* cesium copper vanadium sulfide Cs2CuVS4 in C2/c: r2SCAN+rVV10 E_f -1.25 eV atom⁻¹